We ran r2SCAN on the (011) surface of Nb5GaC2 [Immm] and found that its surface energy γ is 2.3 J/m2.